* ZrTi2Sb (P4_2/mmc): r2SCAN strain at the best simple match to ZnO(0001) 14.6 %